Simulation summary

hexagonal ZrB$_{3}$ (space group P$\bar{6}$m2) by DFT-r2SCAN -> total magnetic moment per atom 0.00 Bohr magnetons per atom
GeSb2Se6 (space group Cm) by r²SCAN+rVV10 -> ρ 5.37 g/cm³, E$_{compound}$ − E$_{competing}$ phases 42 meV per atom, E$_{coh}$ per atom 3.09 eV/atom
monoclinic ScAl$_{3}$B$_{4}$O$_{12}$ (space group C2) by a fit to the RPA's screening (on r²SCAN's bands) -> inverse screening length 1.54 Å⁻¹
Mn2Pd2AlGe (space group P4/mmm) by DFT-r2SCAN -> total magnetic moment per atom 0.00 Bohr magnetons per atom
Li3Mg2Ni2RuO8 (space group Fmm2) by r²SCAN+U -> formation energy per atom -2.00 eV/atom
monoclinic Mo$_{5}$N$_{4}$ (space group Cm) by DFT-r2SCAN -> formation energy per atom -0.46 eV/atom
orthorhombic Cr$_{2}$GaGe (space group Cmmm) by DFT-r2SCAN -> ρ 6.24 g/cm³, E$_{compound}$ − E$_{competing}$ phases 66 meV per atom, E$_{coh}$ per atom 3.43 eV/atom, Fermi-level density of states 0.29 per eV per atom
NaBaOsReO6 (space group F-43m), (110) surface by DFT-r2SCAN -> WF 3.96 eV
triclinic Al$_{4}$O$_{5}$ (space group P$\bar{1}$) by DFT-r2SCAN -> V/N 9.4 Å³/atom
W4B (space group Cmcm) by DFT-r2SCAN -> formation energy per atom -0.14 eV/atom
CaBe(CO3)2 (space group C2221) by DFT-HSE06 -> calculated direct band gap 7.33 eV
monoclinic CaMnN$_{2}$ (space group P2$_{1}$/c) by DFT-PBEsol -> modulus of rigidity 30 GPa, Young's modulus 83 GPa
tetragonal HfFe$_{2}$Pd$_{5}$ (space group I4/mmm) by DFT-r2SCAN -> V/N 14.8 Å³/atom
tetragonal YbCrSb (space group P4/nmm) by r²SCAN+rVV10 -> total magnetic moment per atom 0.00 Bohr magnetons per atom
Rb3Cu2Br3Cl6 (space group R-3c) by DFT-r2SCAN -> formation energy per atom -1.20 eV/atom
monoclinic ZrMoGa$_{3}$ (space group C2/c) by DFT-PBEsol -> V/N 16.4 Å³/atom
tetragonal aluminium tantalate (AlTaO$_{4}$) (space group I4$_{1}$md) by DFT-HSE06 -> formation energy per atom -3.00 eV/atom
monoclinic ordered CoI$_{0.5}$Br$_{1.5}$ (space group C2) by r²SCAN+U -> modulus of rigidity 6 GPa, Young's modulus 14 GPa
monoclinic Y$_{2}$CuHfO$_{6}$ (space group P2$_{1}$/c) by DFT-r2SCAN -> V/N 12.2 Å³/atom
barite-type caesium perchlorate by DFT-HSE06 -> calculated VBM–CBM gap 7.74 eV
triclinic Zr$_{9}$VO$_{20}$ (space group P1) by DFT-HSE06 -> V/N 11.6 Å³/atom
cubic Cd$_{2}$Ru$_{2}$O$_{7}$ (space group Fd$\bar{3}$m) by DFT-HSE06 -> calculated direct band gap 1.57 eV, ρ 6.92 g/cm³, E$_{compound}$ − E$_{competing}$ phases -44 meV per atom
Fe3Ni (space group Fm-3m) by DFT-r2SCAN -> ρ 8.10 g/cm³, E$_{compound}$ − E$_{competing}$ phases 27 meV per atom, E$_{coh}$ per atom 4.70 eV/atom, Fermi-level density of states 0.69 per eV per atom
rhombohedral BeWMoN$_{4}$ (space group R3m) by DFT-r2SCAN -> modulus of rigidity 188 GPa, Young's modulus 470 GPa